Simulation summary

hexagonal Nb₂InB (P6₃/mmc) (face: (0 0 1), rich: In) was studied in DFT (r2SCAN), where its surface energy of the lowest termination of (001) at the In-rich limit equals 1.06 J/m² and its work function of the lowest termination of (001) at the In-rich limit equals 3.87 eV.